Computed values

With HSE, we obtain for VAu3 (space group P4/nmm) a density of states within about 0.2 eV of the Fermi level of 0.485 states/eV per atom.